Simulation summary

SrAlSiN3 in P21, monoclinic, Si_Al[0], 48-atom cell / r²SCAN (remark: doubtful) / M_tot per cell: 0.000 μB / largest on-site spin moment: 0.000 μB
Al8N7P in Cm, monoclinic, Si_N (site 1 of 7), 1 in 14 / mBJ / M_tot per cell: 1 μB / largest on-site spin moment: 0.193 μB
BaAl2Ti2O8 in P-3, trigonal, Ti_Al[0], 26-atom cell / GGA-PBEsol / M_tot per cell: 1 μB / largest on-site spin moment: 0.305 μB
tetragonal BeZnTe2 in I-42d, No. 122, B-on-Zn substitution, substitution level 1/8 / GGA-PBEsol (remark: doubtful) / M_tot per cell: 0.110 μB / largest on-site spin moment: 0.032 μB